According to HSE06, a Sr<sub>In</sub> center in cubic In<sub>2</sub>O<sub>3</sub> (In(S<sub>6</sub>) site, q = -1) has an on-site force constant of Sr (softest direction) of 5.9 eV/Å², an on-site force constant of Sr (intermediate direction) of 14.1 eV/Å² and an on-site force constant of Sr (stiffest direction) of 14.1 eV/Å².
At the HSE06 level, a Sr<sub>Si</sub> center in zinc-blende SiC (+2 charge state with 2 unpaired e⁻) (remark: its small supercell probably lowers the symmetry; from a small supercell, whose images affect the defect strongly) shows an on-site force constant of Sr (softest direction) of 10.7 eV/Å², an on-site force constant of Sr (intermediate direction) of 12.2 eV/Å² and an on-site force constant of Sr (stiffest direction) of 12.4 eV/Å².
At the r2SCAN level, a Sr<sub>Ga</sub> center in zinc-blende GaAs (q = -1, Sr displaced from the lattice site after relaxation) (remark: rough, as an atom is too loosely held to be harmonic) shows an on-site force constant of Sr (softest direction) of 5.1 eV/Å², an on-site force constant of Sr (intermediate direction) of 5.1 eV/Å² and an on-site force constant of Sr (stiffest direction) of 9.8 eV/Å².